Calculated properties

cubic MgS(100) covered by cubic HfB$_{12}$(100) | r²SCAN+rVV10 with HSE06 band edges (remark: this method failed a lab check: a barrier's change between two metals on one substrate) | n-type SBH 1.63 eV | p-type SBH 2.21 eV
1L GaTe in contact with Ag(111) | r²SCAN+rVV10 with HSE06 band edges (remark: this method failed a lab check: a barrier's change between two contacts, against spectra) | n-type SBH 0.449 eV | p-type SBH 1.67 eV
cubic BaZrO$_3$(100) covered by cubic RuAl(100) | r²SCAN+rVV10 with HSE06 band edges (remark: this method failed a lab check: a barrier's change between two metals on one substrate) | n-type SBH 1.99 eV | p-type SBH 2.69 eV
monolayer ZrNCl on NbS2 | r²SCAN+rVV10 with HSE06 band edges (remark: this method failed a lab check: a barrier's change between two contacts, against spectra) | n-type SBH 1.64 eV | p-type SBH 1.24 eV
Ir(001) on ZrO2(210) (polar orthorhombic hafnia structure) | r²SCAN+rVV10 with HSE06 band edges | n-type SBH 2.73 eV
1L HfSe$_2$ in contact with Sb(0001) | r²SCAN+rVV10 with HSE06 band edges (remark: this method failed a lab check: a barrier's change between two contacts, against spectra) | n-type SBH 0.209 eV | p-type SBH 0.927 eV
cubic CaS(100) covered by AlB2-type YSi$_2$(10$\bar{1}$0), lattice match 2 | r²SCAN+rVV10 with HSE06 band edges (remark: this method failed a lab check: a barrier's change between two metals on one substrate) | n-type SBH 1.51 eV | p-type SBH 1.89 eV
rhombohedral InF$_3$(0001) covered by fcc Al(111) | r²SCAN+rVV10 with HSE06 band edges (remark: this method failed a lab check: a barrier's change between two metals on one substrate) | n-type SBH 0.204 eV | p-type SBH 6.23 eV
Fm-3m Cu(100) on Pna21 ZnSiN2(010) | r²SCAN+rVV10 with HSE06 band edges (remark: this method failed a lab check: a barrier's change between two metals on one substrate) | n-type SBH 2.40 eV | p-type SBH 2.48 eV
CdSe(0001) contacted by PtSi | r²SCAN with HSE06 band edges (remark: this method failed a lab check: a barrier's change between two contacts on one III–V crystal; this method failed a lab check: a barrier's change between two nitrides or other such compounds on Si or Ge) | n-type SBH 0.145 eV | p-type SBH 1.27 eV
TiO$_2$(101) [I4$_1$/amd] covered by fcc Al(100) | r²SCAN+rVV10 with HSE06 band edges (remark: this method failed a lab check: a barrier's change between two metals on one substrate) | n-type SBH 0.116 eV | p-type SBH 3.48 eV
orthorhombic BaTiO$_3$(100) covered by rutile IrO$_2$(110) | r²SCAN+rVV10 with HSE06 band edges (remark: this method failed a lab check: a barrier's change between two metals on one substrate) | n-type SBH 1.40 eV | p-type SBH 2.11 eV